{"compound": "CaMn2O8", "space_group": "P-3m1", "method": "vdW-DF2", "V/N [Å3/atom]": 15.7}